Simulation summary

The F-F pair (F_i–F_O) in monoclinic IGZO (P2/m, No. 10) (Ga and Zn ordered in rows, charge +1, spin 1/2, on the O site with 2 Ga and 2 Zn at a mean 1.99 Å, about C1 symmetry, nucleus: Ga with 4 O at 1.81 to 1.86 Å, 1.81 Å from the atom with the most spin) was studied in HSE (remark: the isotropic part lacks core polarization), where its ⁶⁹Ga isotropic hyperfine coupling equals -63.5 MHz and its Ga-69 dipolar hyperfine constant A_dip (A∥ = A_iso + 2A_dip) equals -0.93 MHz. In the lab, AuZn (Pm-3m) shows a = 3.15 Å (β' cP2). Within GGA-PBEsol, B2 AuZn (Pm-3m) (remark: the lattice has imaginary phonons at 295 K in one or more functionals) is found to have an a of 3.1285 Å. Within transition-state theory on rev-vdW-DF2//r2SCAN+rVV10, the reaction O-H* + W(NtBu)2(NMe2)2 → O-W(NtBu)2(NMe2)* + HNMe2 (first ligand exchange) on α-cristobalite SiO2(101) with 4.9 single silanols per nm² (1.63 nm² cell) (remark: r2SCAN+rVV10 missed its lab check on barriers) is found to have a log10 of the rate constant in s⁻¹ from the adsorbed state at 100 °C of 11.9. A surface Hf atom (bonded to 6 O, and to O of the adsorbate; 3.2 Å below the adsorbate-free surface's top heavy atom) beside intact adsorbed tBuCOOH on amorphous HfO2 with 6.7 OH per nm² (coverage 0.84 per nm²) was studied in HSE06 ΔSCF on r2SCAN+rVV10 geometries (remark: its lab check passed, but had no case like this; one small patch, and a learned potential made the glass; at best metastable, as a reacted form is lower; less sure for a transition metal in a compound), where its EB(Hf 4f7/2) − EB(substrate Hf 4f7/2) equals 0.36 eV. Within HISS, O vacancy close to the Si(001)/HfO2 interface (4.2 Å into the amorphous HfO2 from interface 2, the lower (001) face of Si against HfO2, at a site bonded to 3 Hf) (remark: one site in one model; a metastable level in HSE06; the same calculation in HSE06 missed its lab check) is found to have an ε(+1/0) − E_VBM, Si of 1.15 eV. Within GGA-PBEsol, rock salt-type GaN:Zn,Si (4.17% Zn, 4.17% Si, relative to all cations) (stress-free, one quasi-random Ga44Zn2Si2N48 cell) (remark: not checked against measurements) is found to have a lattice constant a of 4.213 Å. Within r²SCAN, hexagonal silicon carbide (P63mc, No. 186) (4H polytype, in shear on (11-20) along [0001], other stresses relaxed) (remark: past the first instability in r2SCAN) is found to have a shortest Si–C bond length at peak stress among bonds present in the unstrained crystal of 1.82 Å and a d_max(Si–C) at peak stress over pairs that are neighbors at zero strain of 2.16 Å. A free-standing 0.83 nm thick (111) film of Cu (Fm-3m) (4 atomic layers, 300 K, current along [1-21]) was studied in RPBE on rescaled r2SCAN geometries (remark: not checked against measurements), where its conductance per unit width in the ballistic limit (Fermi energy shifted by -0.2 eV) equals 11.5 G₀/nm, its conductance per unit width in the ballistic limit (Fermi energy shifted by -0.1 eV) equals 11.6 G₀/nm, its conductance per unit width in the ballistic limit (Fermi energy shifted by +0.1 eV) equals 12.0 G₀/nm and its conductance per unit width in the ballistic limit (Fermi energy shifted by +0.2 eV) equals 12.1 G₀/nm.